Calculated properties

compound; space group; functional; remark; formation energy referenced to the C2/m phases of Sc3Au2Zn4 and Sc3Au2Al4 [meV per atom]
Sc3Au2AlZn3; No. 8; MACE-MPA-0 (machine-learned potential); doubtful: the cell and its end members may not have kept one structure; -5.585
Sc3Au2Al3Zn; No. 8; r2SCAN+SOC; doubtful: the cell and its end members may not have kept one structure; -15.45